{"compound": "rhombohedral AlF3", "system": "neutral V_F center, periodic cell with 32 atoms", "method": "PBE", "net magnetic moment of the simulation cell (spin only) [Bohr magnetons]": 1, "max. atomic spin moment ms [Bohr magnetons]": 0.077}
{"compound": "GeSiO4", "space_group": "Cmmm", "system": "Ag_Si center, 1/4 substitution", "method": "mBJ", "net magnetic moment of the simulation cell (spin only) [Bohr magnetons]": 1, "max. atomic spin moment ms [Bohr magnetons]": 0.384}
{"compound": "MgNi2O4", "space_group": "I41/a", "system": "Ag_Mg center, 1/4 substitution", "method": "LDA", "net magnetic moment of the simulation cell (spin only) [Bohr magnetons]": 6.951, "max. atomic spin moment ms [Bohr magnetons]": 0.663}
{"compound": "Li2CuO2", "space_group": "Immm", "system": "F substituting for O, 25% F", "method": "PBEsol+D3(BJ)", "net magnetic moment of the simulation cell (spin only) [Bohr magnetons]": 1, "max. atomic spin moment ms [Bohr magnetons]": 0.325}
{"compound": "Li3BN2", "space_group": "P42/mnm", "system": "Si_B center, 1/4 substitution", "method": "vdW-DF", "net magnetic moment of the simulation cell (spin only) [Bohr magnetons]": 1, "max. atomic spin moment ms [Bohr magnetons]": 0.344}
{"compound": "γ-HMnO2", "system": "Cl_O center (3-fold site), 1/16 substitution", "method": "LDA", "net magnetic moment of the simulation cell (spin only) [Bohr magnetons]": 0.904, "max. atomic spin moment ms [Bohr magnetons]": 4.433}
{"compound": "c-BN", "system": "C_N center, 1/27 substitution", "method": "PBE+D3", "remark": "doubtful", "net magnetic moment of the simulation cell (spin only) [Bohr magnetons]": 0.449, "max. atomic spin moment ms [Bohr magnetons]": 0.048}
{"compound": "SnGeSiN4", "space_group": "Pm", "system": "neutral V_Ge center (site 1 of 2), periodic cell with 28 atoms", "method": "LDA", "remark": "doubtful: the moment doesn't fit the electron count, so bands are partly filled on this k-mesh", "net magnetic moment of the simulation cell (spin only) [Bohr magnetons]": 2.716, "max. atomic spin moment ms [Bohr magnetons]": 0.656}
{"compound": "BaSr2Ti3O9", "space_group": "P-3m1", "system": "F_O center (site 2 of 2), 1/18 substitution", "method": "r2SCAN", "remark": "doubtful", "net magnetic moment of the simulation cell (spin only) [Bohr magnetons]": 0.129, "max. atomic spin moment ms [Bohr magnetons]": 0.044}
{"compound": "Ge3Si3N8", "space_group": "R-3m", "system": "C_N center (next to 2 Ge and 2 Si), C doping level: 12.5%", "method": "mBJ", "net magnetic moment of the simulation cell (spin only) [Bohr magnetons]": 1, "max. atomic spin moment ms [Bohr magnetons]": 0.365}
{"compound": "RbMgBO3", "space_group": "P63/mmc", "system": "Si_B center, 1/6 substitution", "method": "PBEsol", "net magnetic moment of the simulation cell (spin only) [Bohr magnetons]": 1, "max. atomic spin moment ms [Bohr magnetons]": 0.085}
{"compound": "TiO2", "space_group": "Fd-3m", "system": "Ga substituting for Ti, 1 in 8", "method": "PBEsol", "net magnetic moment of the simulation cell (spin only) [Bohr magnetons]": 1, "max. atomic spin moment ms [Bohr magnetons]": 0.091}
{"compound": "InAl3As4", "space_group": "R3m", "system": "neutral V_In center, periodic cell with 32 atoms", "method": "LDA", "remark": "doubtful: the moment doesn't fit the electron count, so bands are partly filled on this k-mesh", "net magnetic moment of the simulation cell (spin only) [Bohr magnetons]": 0.587, "max. atomic spin moment ms [Bohr magnetons]": 0.137}
{"compound": "BaCd2CSe", "space_group": "P3m1", "system": "I_Se center, (0001) biaxial strain ε∥ = -1% (ordered-cell indexing), 1 of 6 sublattice sites", "method": "HSE06", "remark": "doubtful", "net magnetic moment of the simulation cell (spin only) [Bohr magnetons]": 0.500, "max. atomic spin moment ms [Bohr magnetons]": 0.032}
{"compound": "ZrTiS4", "space_group": "P-3m1", "system": "Nb substituting for Zr, 1 in 4", "method": "LDA", "remark": "doubtful", "net magnetic moment of the simulation cell (spin only) [Bohr magnetons]": 0.000, "max. atomic spin moment ms [Bohr magnetons]": 0.000}
{"compound": "BaSrZrTiO6", "space_group": "F-43m", "system": "neutral Zr_Ba center, periodic cell with 40 atoms", "method": "r2SCAN", "net magnetic moment of the simulation cell (spin only) [Bohr magnetons]": 2, "max. atomic spin moment ms [Bohr magnetons]": 0.898}
{"compound": "MgCdSn2O6", "space_group": "R3", "system": "Al_Sn center (site 1 of 2), 1/8 substitution", "method": "r2SCAN+D3(BJ)", "net magnetic moment of the simulation cell (spin only) [Bohr magnetons]": 1, "max. atomic spin moment ms [Bohr magnetons]": 0.113}
{"compound": "MoSSe", "space_group": "P-3m1", "system": "neutral V_Se center, periodic cell with 24 atoms", "method": "r2SCAN+D3(BJ)", "net magnetic moment of the simulation cell (spin only) [Bohr magnetons]": 0.001, "max. atomic spin moment ms [Bohr magnetons]": 0.000}
{"compound": "InGaAl2O6", "space_group": "Cm", "system": "Cd_In center, Cd doping level: 25%", "method": "PBE", "net magnetic moment of the simulation cell (spin only) [Bohr magnetons]": 1, "max. atomic spin moment ms [Bohr magnetons]": 0.110}
{"compound": "In2TeSe", "space_group": "P63mc", "system": "Pb_In center (next to 1 In and 3 Te), 1/16 substitution", "method": "rev-vdW-DF2", "remark": "doubtful: the moment doesn't fit the electron count, so bands are partly filled on this k-mesh", "net magnetic moment of the simulation cell (spin only) [Bohr magnetons]": 0.556, "max. atomic spin moment ms [Bohr magnetons]": 0.086}
{"compound": "HgAlInS2Se2", "space_group": "C2", "system": "Ag substituting for Hg, 1 in 5", "method": "PBE", "net magnetic moment of the simulation cell (spin only) [Bohr magnetons]": 0.903, "max. atomic spin moment ms [Bohr magnetons]": 0.142}
{"compound": "LiPS3", "space_group": "C2/m", "system": "neutral S_Li center, periodic cell with 30 atoms", "method": "PBEsol", "remark": "doubtful", "net magnetic moment of the simulation cell (spin only) [Bohr magnetons]": 0.000, "max. atomic spin moment ms [Bohr magnetons]": 0.000}
{"compound": "Ge2SiN4", "space_group": "I-42d", "system": "neutral V_Si center, periodic cell with 28 atoms", "method": "PBEsol", "net magnetic moment of the simulation cell (spin only) [Bohr magnetons]": 4, "max. atomic spin moment ms [Bohr magnetons]": 0.488}
{"compound": "InGaAlN3", "space_group": "P3m1", "system": "neutral Al vacancy (site 2 of 2), 36-atom cell", "method": "PBE", "remark": "doubtful: the moment doesn't fit the electron count, so bands are partly filled on this k-mesh", "net magnetic moment of the simulation cell (spin only) [Bohr magnetons]": 2.5, "max. atomic spin moment ms [Bohr magnetons]": 0.589}